Calculated properties

Crystal; Functional; Shortest interatomic distance across the interface [Å]; Interfacial dipole energy [eV]
fluorite-type PtIn2(110)/monoclinic Cu2SiS3(010) junction, fit 2; r2SCAN+rVV10; 2.37; -0.491